Computed values

Measurements on bulk CdSiP2 (chalcopyrite, I-42d) find a band gap of 2.2 eV (0 K). With HISS+SOC, we obtain for CdSiP2 chalcopyrite (110) (18.0 Å film) a calculated energy gap of 2.08 eV. With HSE03, we obtain for hexagonal MgLaCu2 (space group P63/mmc) a calculated energy gap of 0.00 eV.